First-principles data

PET-OMat-S (machine-learned potential) predicts that FeNbF6 [Fm-3m] (+1% biaxial strain in the (001) plane, other dimensions held) (remark: without LO-TO splitting) has a top zone-centre optical mode of 610 cm^-1.

r²SCAN predicts that monoclinic Ge2P3SbZn2 [C2, #5] (remark: without LO-TO splitting) has a top zone-centre optical mode of 371 cm^-1.

GGA-PBEsol gives Cd5HgTe6 [P31m] (remark: without LO-TO splitting) a top zone-centre optical mode of 153 cm^-1.

PET-OMat-S (machine-learned potential) gives tetragonal CuPd2Ti [I4/mmm, #139] (remark: without LO-TO splitting) a top zone-centre optical mode of 211 cm^-1.

r2SCAN+D3(BJ) gives 1T-tin(IV) selenide (remark: without LO-TO splitting) a top zone-centre optical mode of 251 cm^-1.

GGA-PBEsol gives K2LiScI2Br4 [I4/m] (-0.75% biaxial strain in the (110) plane) (remark: without LO-TO splitting) a top zone-centre optical mode of 264 cm^-1.

r²SCAN predicts that orthorhombic chromium monoboride (+3.6% shear deformation between [100] and [010]) (remark: without LO-TO splitting) has a top zone-centre optical mode of 834 cm^-1.

rVV10 predicts that trigonal HfS6TiZr [P3m1, #156] (+1.5% axial strain along [11-20] at fixed cross-section) (remark: without LO-TO splitting) has a top zone-centre optical mode of 341 cm^-1.